CuAl2 (I4/mcm), Fe on Cu's site
functional: RPBE
remark: it's magnetic in only some functionals
local magnetic moment of the Fe defect atom along the cell's: 0.00 μB

titanium disilicide (TiSi2) (No. 70), iron dopant on a silicon site (Fe_{Si}), axes labelled so that c > b > a
functional: PBEsol
local magnetic moment of the Fe defect atom along the cell's: 2.04 μB